First-principles data

formula; symmetry; system; method; remark; result
orthorhombic GdFe₂GeC; Cmcm; (112)-oriented surface; DFT (r2SCAN); -; "adsorption energy of H by r2SCAN -0.948 eV; adsorption energy of CO by r2SCAN -2.28 eV; adsorption energy of H less that of CO by r2SCAN 1.33 eV"
hexagonal CrNb₄S₈; P6₃/mmc; (0001)-oriented surface; DFT (r2SCAN); -; "adsorption energy of H by r2SCAN 0.21 eV; adsorption energy of OH by r2SCAN -0.671 eV; adsorption energy of H less that of OH by r2SCAN 0.88 eV"
tetragonal Ta₃Ga₂; P4/mbm; (211)-oriented surface; DFT (r2SCAN); -; adsorption energy of H by r2SCAN -1.33 eV
orthorhombic Mn₁₁Ge₈; Pnma; (100)-oriented surface; DFT (r2SCAN); -; "adsorption energy of H by r2SCAN -0.58 eV; adsorption energy of Cl by r2SCAN -1.77 eV; adsorption energy of H less that of Cl by r2SCAN 1.19 eV"
tetragonal ZrTa₂N; P4/nmm; (001)-oriented surface; DFT (r2SCAN); -; "adsorption energy of H by r2SCAN 0.19 eV; adsorption energy of N by r2SCAN 0.68 eV; adsorption energy of H less that of N by r2SCAN -0.49 eV"
orthorhombic Ti₆Mn₅Al; Immm; (001)-oriented surface; DFT (r2SCAN); -; "adsorption energy of H by r2SCAN -0.941 eV; adsorption energy of CO by r2SCAN -2.68 eV; adsorption energy of H less that of CO by r2SCAN 1.74 eV"
tetragonal RuIr₄; I4/m; (121)-oriented surface; DFT (r2SCAN); -; adsorption energy of H by r2SCAN -0.578 eV
tetragonal Hf₅BN₄; I4/m; -; DFT (r2SCAN); −0.48 eV on another face; adsorption energy of H by r2SCAN -0.20 eV
Nb4Sn3; I4/mmm; (001) surface; DFT (r2SCAN); -; adsorption energy of H by r2SCAN -0.27 eV
Ti2CN; R-3m; (10-14) surface; DFT (r2SCAN); -; adsorption energy of H by r2SCAN 0.089 eV
cubic ScCoNiSn; F4̄3m; (110)-oriented surface; DFT (r2SCAN); -; "adsorption energy of H by r2SCAN -1.014 eV; adsorption energy of CO by r2SCAN -2.17 eV; adsorption energy of H less that of CO by r2SCAN 1.15 eV"
cubic AgAuCd₂; Fm3̄m; (110)-oriented surface; DFT (r2SCAN); -; "adsorption energy of H by r2SCAN 0.21 eV; adsorption energy of OOH by r2SCAN 3.452 eV; adsorption energy of H less that of OOH by r2SCAN -3.24 eV"
tetragonal Ta₄Nb₄Ru; I4/mmm; -; DFT (r2SCAN); -; adsorption energy of H by r2SCAN -1.089 eV
orthorhombic LiCu₂O₂; Pnma; (001)-oriented surface, slab: large; DFT (r2SCAN); -; "adsorption energy of H by r2SCAN 0.36 eV; adsorption energy of CH3 by r2SCAN 1.66 eV; adsorption energy of H less that of CH3 by r2SCAN -1.30 eV"
cubic Ir₇In; Fm3̄m; (111)-oriented surface; DFT (r2SCAN); -; "adsorption energy of H by r2SCAN -0.58 eV; adsorption energy of O by r2SCAN 0.31 eV; adsorption energy of H less that of O by r2SCAN -0.89 eV"
Ta4Fe4Si7; I4/mmm; (100) surface; DFT (r2SCAN); -; "adsorption energy of H by r2SCAN -1.02 eV; adsorption energy of OH by r2SCAN -1.467 eV; adsorption energy of H less that of OH by r2SCAN 0.45 eV"
rhombohedral Zr₄O; R3̄; (112̄6)-oriented surface; DFT (r2SCAN); -; adsorption energy of H by r2SCAN -1.40 eV
NbMoN; P4/nmm; (001) surface; DFT (r2SCAN); -; "adsorption energy of H by r2SCAN -0.12 eV; adsorption energy of OH by r2SCAN -0.842 eV; adsorption energy of H less that of OH by r2SCAN 0.72 eV"
orthorhombic Ti₄NiC₂; Cmcm; (130)-oriented surface; DFT (r2SCAN); -; adsorption energy of H by r2SCAN -1.256 eV
TiP-type zirconium monoarsenide; P6₃/mmc; (101̄0)-oriented surface; DFT (r2SCAN); -; adsorption energy of H by r2SCAN -0.87 eV
tetragonal Zr₄TaGe₄; P4₁; (110)-oriented surface; DFT (r2SCAN); -; "adsorption energy of H by r2SCAN -1.41 eV; adsorption energy of OH by r2SCAN -2.777 eV; adsorption energy of H less that of OH by r2SCAN 1.37 eV"
orthorhombic Zr₂BN; Cmcm; (010)-oriented surface; DFT (r2SCAN); -; adsorption energy of H by r2SCAN -0.747 eV
trigonal KLaAu₂Sb₂; P3̄m1; (0001)-oriented surface; DFT (r2SCAN); -; adsorption energy of H by r2SCAN 0.50 eV
orthorhombic BiSc₃Te₂; Immm; -; DFT (r2SCAN); -; adsorption energy of H by r2SCAN -0.07 eV